DFT results

compound & space group & system & theory & remark & result \\
\hline
the reaction CH3C(C)C(CH3)CO* + O* → CH2C(C)C(CH3)CO* + OH* on Ru(10-15) & - & - & rev-vdW-DF2 & not checked against measurements & reaction energy (each species adsorbed separately) -0.17 eV \\
reduced-density amorphous InGaZnO$_{4}$ (ρ = 5.24 g cm⁻³) & - & H atom (neighbours In at 1.75 Å (which has 3 O); nearest O at 2.97 and 2.97 Å) at an O vacancy holding one H (charge 0; as H on metal; the missing O was bonded to 2 In and 2 Zn; nearest metals In at 2.1 Å, Zn at 2.4 Å, In at 2.4 Å, Zn at 2.6 Å and Ga at 4.1 Å) & LAK on r²SCAN geometries & a learned potential made the glass; this form is never the stable one in HSE06 & net s spin on the atom (in its PAW sphere) 0.003 electrons \\
one Mn atom on a perfect, vacancy-free 1T-TiS$_{2}$ ML sheet (freestanding) & - & - & r²SCAN+rVV10 & this method missed its lab check & binding energy (at its deepest site, against the free atom, positive if bound) 3.55 eV; energy relative to the free atom (at the transition state for passing through) -1.19 eV; energy relative to bulk Mn (at its deepest site) -0.10 eV; energy relative to bulk Mn (at the transition state for passing through) 2.27 eV \\
Si(100) 2×1 with both atoms of every dimer bearing one H & - & etch step (*Si)2(*SiH)SiF + HF(g) + H2O(g) → (*Si)(*SiH)SiF2 + *SiH + H2O(g) (HF breaking the Si-Si back bond, with H2O as the proton's relay), 1.18 nm² cell & RPBE//r²SCAN+rVV10 & not checked against measurements & co-adsorption energy of both molecules before reaction (negative if bound) -0.28 eV; reaction energy (from the separated reactants to the separated products) -0.33 eV; reaction energy (from the separated reactants to the adsorbed products, before desorption) -0.22 eV; desorption energy of the gaseous product -0.11 eV \\
zinc-blende GeSi & F$\bar{4}$3m & H$_\text{i}$ center, an ordered alloy, in the lowest form on its migration path & r2SCAN & not checked against measurements & relaxation volume (charge +1, Fermi level at the valence band top) 10.9 Å³; relaxation volume (charge +1, Fermi level at the conduction band bottom) 8.1 Å³ \\
Al$_{7}$N$_{8}$Sc & Cm & Ag$_\text{Sc}$ center, an ordered alloy & HSE06 & less sure for a partly filled d or f shell; a charge may not be stable; the carriers may be the host's own; the host's gap may be too narrow & transition level above valence band (+4/+1) 0.11 eV; transition level below conduction band (+4/+1) 5.26 eV \\
alpha-Al$_{2}$O$_{3}$ & R$\bar{3}$c & O$_\text{i}$ center, net spin 0 μB at charge 0 and 1 μB at charge -1 & HSE06 & one charge is never the lowest (negative U) & transition level above valence band (0/-1) 4.68 eV; transition level below conduction band (0/-1) 3.44 eV \\
the aqueous reaction H2O2 + SiH(OSiH3)3 → H2O + Si(OH)(OSiH3)3 & - & undissociated molecules at 1 mol/L in pure water, no explicit solvent & LC-ωPBE-D3(BJ)/SMD//B3LYP-D4 & checked against only a few measurements & Gibbs energy of reaction at 25 °C -443.6 kJ/mol \\
P63mc ZnO containing 1.2×10²¹ cm⁻³ of Be_Zn substitutional defects (2.78% of Zn sites) & - & periodic array of neutral dopants, at the undoped r2SCAN lattice, no spin-orbit coupling & LAK on r²SCAN geometries & not checked against measurements & shift of the valence band edge on doping (aligned at the host's cores) -0.039 eV; spectral weight kept by the valence band edge 93 %; share of the valence band edge on Be 0.0 %; shift of the conduction band edge on doping (aligned at the host's cores) 0.013 eV; spectral weight kept by the conduction band edge 100 %; share of the conduction band edge on Be 0.8 % \\
thermal ALD of TiSi2 on Si-terminated C54-TiSi2(111) from Ti(N(CH3)2)4, then SiCl4, then H2 & - & doses: 10 Pa for 2 s then 100 Pa for 10 s then 100 Pa for 10 s, with 5 s purges & a mean-field microkinetic model on optB88-vdW//rev-vdW-DF2 (worse than guessing on published processes) & this model missed its lab check; growth from the precursor alone may be false; the model has no sink for the precursor's carbon, so any that stays limits growth; saturation is unsure, as dense layers rebuild the surface; no growth of TiSi2, with solid C favoured; that may be false, as this functional puts deposition too far uphill; not yet steady & net Si growth per cycle (100 °C) 0.00 atoms/nm²; net Ti growth per cycle (100 °C) 0.00 atoms/nm² \\
W(110) (clean surface) & - & reaction Mo(cht)(CO)3 → C10H7MoO3* + H* (by C-H scission; Mo(cht)(CO)3 = tricarbonyl(cycloheptatriene)molybdenum) at a full inhibitor layer of 3-hexyne (bound by hexyne → C6H9* + ½ H2; 3.4 per nm²), 1.48 nm² cell & rev-vdW-DF2//r²SCAN+rVV10 & not checked against measurements; the top may be a constrained point on the way into the layer & transition-state energy (relative to the separated reactants) 3.08 eV; shift of the transition-state energy by the inhibitor (inhibited less uninhibited surface, each at its best site) 8.33 eV \\
an extra Mo atom in amorphous GeO2 & - & charge +1, mean over cells' lowest sites & r2SCAN & this method missed its lab check; a learned potential made the glass & distance from Mo to its nearest atom 1.81 Å \\
S substituting for one Ti atom at a depth of 1.3 Å in Al-terminated Al$_{3}$Ti(110) & - & S relaxes off the site & BEEF-vdW on rescaled rev-vdW-DF2 geometries & the same calculation in rev-vdW-DF2 missed its lab check on pure metals; metastable, as the impurity lies lower away from the site & substitution energy (S taken from gaseous H2S minus H2, Ti returned to solid Ti) 1.18 eV; segregation energy (from the like site 4.0 Å deep, negative if this site is favored) -0.52 eV \\
freestanding HfO$_{2}$ membrane with (110) faces and 8 cation layers, derived from the polar oIII polymorph (Pca2_1) & - & polar axis c, with 3 × (O replaced by NH) on each face per 36 Å² cell & LDA on r²SCAN+rVV10 geometries & not checked against measurements & surface energy (mean of both faces, relative to the crystal and free NH3 and H2O at 0 K) 3.25 J/m2; energy relative to the bulk monoclinic (P21/c) phase and free NH3 and H2O at 0 K 974.3 meV per cation; energy of the crystal that it was cut from relative to the bulk monoclinic (P21/c) phase 48.6 meV per cation; energy change from the bare film (per O replaced by NH, taking up NH3 and giving off H2O, negative if favorable) 1.047 eV \\
trisilylamine adsorbed on amorphous SiO2 with 4.1 OH per nm² & - & coverage 0.69 per nm², intact & rev-vdW-DF2//r²SCAN+rVV10 & the same calculation in r2SCAN+rVV10 missed its lab check; one small patch, and a learned potential made the glass; the surface is metastable, as it has a lower form & adsorption energy (negative if bound) -0.66 eV \\
a-InGaZnO (In:Ga:Zn = 1:3:2) & - & O atom (bonded to 1 In and 3 Ga; to 3 Ga without the defect; 3.65 Å from the defect) at an O vacancy holding two H (charge 0; as two H on metals; the missing O was bonded to 2 In, 1 Ga and 1 Zn; nearest metals In at 1.6 Å, Ga at 1.8 Å, Zn at 2.7 Å, In at 3.3 Å and Ga at 3.8 Å) & r2SCAN & not checked against measurements; a learned potential made the glass; the structure isn't a minimum in HSE06; includes a lasting rearrangement of the glass; with the core hole its sign may differ & initial-state O 1s binding-energy shift (relative to its element's mean in the defect-free film) -0.34 eV; initial-state O 1s binding-energy shift (relative to the same atom without the defect) 0.41 eV \\
reaction Ti(N(CH3)2)2Cl* + Al(CH3)3Cl* → Ti(N(CH3)2)2(CH3)Cl* + Al(CH3)2Cl* on Al-terminated γ-TiAl(110) & - & - & optB88-vdW//rev-vdW-DF2 & this method puts whole depositions too far uphill & reaction energy (each species adsorbed separately) -0.40 eV \\
antiparallel PtSe$_{2}$/GaSe heterobilayer with AbbA BaC stacking (PtSe$_{2}$ on top) & - & sites lettered from the bottom, anions in capitals, strained to a common lattice & rev-vdW-DF2 with spin-orbit coupling & not checked against measurements & valence band maximum relative to the vacuum above (at 0.25 of the way from Γ to K) -5.584 eV; share of the valence band maximum on layer 1 from the bottom 33 %; share of the valence band maximum on layer 2 from the bottom 67 %; conduction band minimum relative to the vacuum above (at 0.48 of the way from Γ to M) -4.560 eV; share of the conduction band minimum on layer 1 from the bottom 6 %; share of the conduction band minimum on layer 2 from the bottom 94 % \\
cleavage of the Si–O bond by aqueous H$_{2}$F$_{3}$⁻ in the Si(OH)$_{2}$F-OSi(OH)$_{3}$ cluster model of SiO$_{2}$ & - & 3 further explicit waters, etchant at 1 mol/L, an alternative to the lowest path found, associative path & r²SCAN-D4/SMD//B3LYP-D4 & this method missed its lab check & Gibbs energy barrier at 25 °C (largest rise from the reactants or any minimum reached first) 32.2 kJ/mol \\
adsorbate-free Co(0001) surface & - & ordered monolayer of the phosphonic acid C2H7O3P (R-PO(OH)2 → RPO3H* + ½ H2, R = ethyl), 4.76 molecules per nm², 1 per cell & r²SCAN+rVV10 on rev-vdW-DF2 geometries & this kind of calculation missed its lab check; such changes were mostly too negative & change in work function on coating -1.72 eV \\
O interstitial in amorphous In-Ga-Zn-O (In:Ga:Zn = 1:4:1) & - & charge 0, as a peroxide ion, with O bonded to In at 2.19 Å, In at 2.19 Å, and O bonded to Ga at 1.87 Å, In at 2.27 Å & r2SCAN & a learned potential made the glass & O-O bond length 1.465 Å; highest harmonic wavenumber of the defect's atoms, with the host held 901 cm-1; mean Bader charge of that O -0.70 e \\
CoSi$_{2}$ & Fm$\bar{3}$m & vacancy-assisted Sn migration, on Si's site, paired with a vacancy of Si & PBEsol on r²SCAN geometries & the same calculation in r2SCAN missed its lab check; a structure wasn't relaxed in its final electronic state & activation energy of diffusion at a fixed vacancy concentration 1.02 eV \\
Sb_Co in CoSi(100) (Co/Si-terminated, site depth 0.1 Å) & - & Sb relaxes off the site & BEEF-vdW on rescaled rev-vdW-DF2 geometries & the same calculation in rev-vdW-DF2 missed its lab check on pure metals; the clean slab may be magnetic; metastable, as the impurity lies lower away from the site & substitution energy (Sb taken from gaseous SbH3 minus 3/2 H2, Co returned to ferromagnetic solid Co) -0.93 eV \\
isolated slab with 8 metal-atom layers built from bulk P42/nmc ZrO$_{2}$ in the (100) orientation & - & indexed on a 3.6 × 3.6 × 5.2 Å cell, with 4 H2O taken up on each face per 37 Å² cell & r²SCAN+rVV10 & not checked against measurements; some molecules are loosely bound and turn easily; sensitive to the arrangement of H & magnitude of the difference between its faces' vacuum levels 0.01 eV \\
CW & P$\bar{6}$m2 & suspended 0.83 nm diameter [10$\bar{1}$0]-oriented nanowire, 26 atoms per repeat, as W13C13 & PBEsol on rescaled r²SCAN geometries & - & density of states at the Fermi level 0.419 states/(eV atom) \\
MoSi$_{2}$ & I4/mmm & freestanding (001) thin film (t = 1.17 nm), 9 atomic layers, both faces Si-terminated and cut 1.29 Å above the next Mo layer & r2SCAN & this method missed its lab check on elements' work functions & work function 4.55 eV \\
amorphous In-Ga-Zn oxide (In:Ga:Zn = 2:1:1) & - & O atom (bonded to 3 In and 1 Zn; to 2 In, 1 Ga and 1 Zn without the defect; 2.66 Å from the defect) at interstitial H (charge -1; as H on metal; nearest metals In at 1.8 Å, Zn at 1.9 Å, Zn at 1.9 Å, Zn at 2.3 Å and Ga at 3.2 Å) & r2SCAN & not checked against measurements; a learned potential made the glass; usually not the lowest form at this charge; without the cell's charged background, about 0.2 eV higher per unit of positive charge; with the core hole its sign may differ & initial-state O 1s binding-energy shift (relative to its element's mean in the defect-free film) -0.30 eV; initial-state O 1s binding-energy shift (relative to the same atom without the defect) -0.10 eV \\
isolated Ir adatom on Cu(100) under 3% biaxial compressive strain & - & - & transition-state theory on r²SCAN+rVV10 & not checked against measurements & rate per path of hopping in the easiest direction (25 °C) 2.7e-05 s⁻¹; rate per path of hopping in the easiest direction (100 °C) 0.071 s⁻¹; rate per path of hopping in the easiest direction (250 °C) 570 s⁻¹; rate per path of hopping in the easiest direction (400 °C) 83000 s⁻¹ \\
bare InP(001)(2×4) mixed-dimer surface & - & neutral Ga atom on In's site, 2.77 nm² cell & rev-vdW-DF2//r²SCAN+rVV10 & r2SCAN+rVV10 missed its lab check & segregation energy from the sixth atomic layer to the top atomic layer (negative if favourable) 0.33 eV; segregation energy from the sixth atomic layer to the second atomic layer (a fourfold site next to one cation) (negative if favourable) 0.14 eV; segregation energy from the sixth atomic layer to the second atomic layer (a fourfold site next to two cations) (negative if favourable) 0.24 eV; segregation energy from the sixth atomic layer to the second atomic layer (a threefold site next to one cation) (negative if favourable) 0.18 eV; segregation energy from the sixth atomic layer to the fourth atomic layer (negative if favourable) -0.05 eV \\
gas-phase dissociation AlMe2(StBu) → AlMe(StBu) + CH3 & - & - & r²SCAN-D4//ωB97X-D3(BJ) & not checked against measurements & bond dissociation energy at 0 K 3.18 eV \\
reactant complex of the gas-phase abstraction Pt(MeCp)(CH3)3 + OH → Pt(cyclo[C(CH2)CHCHCHCH])(CH3)3 + H2O & - & doublet & ωB97X-D3(BJ) & - & entropy at 298 K and 1 bar relative to the separated reactants -132.8 J/(mol K); total Hirshfeld charge on the first reactant's atoms 0.03 e; net spin population on the first reactant's atoms 0.04 \\
a-InGaZnO (In:Ga:Zn = 3:1:1) & - & O atom (bonded to 4 In at 2.16 to 2.50 Å), defect-free, quenched sample 4 & r2SCAN & such values missed their lab check; a learned potential made the glass & quadrupole coupling C_Q of ¹⁷O 2.45 MHz; field-gradient asymmetry η 0.05 \\